Calculated properties

Crystal  Space group  Functional  net spin moment [μB/atom]
CaGa25SnAs27  R3m  r2SCANh  0.00
Co8Al7  P4/m  DFT-r2SCAN  0.22